Crystal	Symmetry	Theory	Lowest optical phonon at the zone centre (negative if imaginary) [cm⁻¹]
monoclinic YScIn₂N₄	P2/m	PET-OMat-S+D3(BJ) (machine-learned potential)	110.2